WV3SeTe7 in Cm, neutral Te vacancy (site 5 of 7), 36-atom cell by r2SCAN+rVV10 -> density of electronic states g(E) within roughly 0.4 eV on either side of the Fermi level 0.294 states/eV per atom, degree of spin polarisation around EF 43.32 %, total spin moment per cell 11.01 Bohr magnetons, largest local spin magnetic moment μ_spin 1.833 Bohr magnetons
Y5HfP6 in C2/m, As substituting for P (site 1 of 2), 1 in 18 by hybrid DFT (HSE06) -> density of electronic states g(E) within roughly 0.4 eV on either side of the Fermi level 0.149 states/eV per atom